First-principles data

## trigonal AlAs3Ga2In3Sb3 [P31m, No. 157]
LAK results
energy of formation: -0.36 eV per atom